{"formula": "ScIrRhAl", "sg": "I-4m2", "xc": "r2SCAN", "volume per atom [Å3/atom]": 14.9}
{"formula": "AlGa3Sr2", "sg": "P-6m2", "xc": "r2SCAN", "phonon-induced electrical resistivity parallel to the basal plane at 300 K [μΩ·cm]": 24.99, "c-axis electron-phonon resistivity at 300 K [μΩ·cm]": 61.79, "electron-phonon mass enhancement parameter λ": 0.364, "electron mean free path at 300 K [nm]": 7.744}
{"formula": "AuRhZr", "sg": "I4mm", "xc": "LDA", "volume per atom [Å3/atom]": 16.8}
{"formula": "MoSi2-type AlAu2", "case": "biaxially strained by +1% in the (110) plane", "xc": "LDA", "computed electronic band gap [eV]": 0.00, "expt.": "unstrained AlAu2 (phase not stated): band gap 0 eV (metallic, no gap)"}
{"formula": "HMgPRa", "sg": "P3m1", "case": "biaxially strained by +0.5% in the (0001) plane", "xc": "r2SCAN", "lowest ω_opt(Γ) (< 0 if imaginary) [cm-1]": 119.9, "average ε_∞": 6.690, "n_∞ (orientational average)": 2.587, "birefringence (n_e − n_o)": -0.078}
{"formula": "Ge2NbTaZr2", "sg": "Immm", "xc": "SCAN+rVV10", "electronic DOS in a window of about ±0.2 eV centered on the Fermi energy [states/eV per atom]": 0.449}
{"formula": "Ag3Co3SeS5", "sg": "Cm", "xc": "MACE-MPA-0+D3(BJ) (machine-learned potential)", "volume per atom [Å3/atom]": 16.7}
{"formula": "K2LaO4Y", "sg": "P2/m", "case": "shear strain of +1.12% between the [010] and [001] directions", "xc": "SevenNet-0 (machine-learned potential)", "E(ε) − E(0) [meV/atom]": 0.184, "shear stress [GPa]": 0.295}
{"formula": "Al4GaN2P3", "sg": "I-4m2", "case": "+1.6% equibiaxial strain in (001), other strain components zero", "xc": "r2SCAN", "E(ε) − E(0) [meV/atom]": 6.946, "avg. in-plane stress (+ = tension) [GPa]": 4.275}
{"formula": "Hf3TiRh4As4", "sg": "P-43m", "xc": "PBEsol", "computed direct band gap [eV]": 0.711}
{"formula": "Ga2In3P4Sb", "sg": "Cm", "case": "shear strain of +0.75% between the [100] and [010] directions", "xc": "HSE06", "lowest ω_opt(Γ) (< 0 if imaginary) [cm-1]": 60.73}
{"formula": "Sc3Co6ZnIn2", "sg": "C2/m", "xc": "HISS+SOC", "volume per atom [Å3/atom]": 14.1}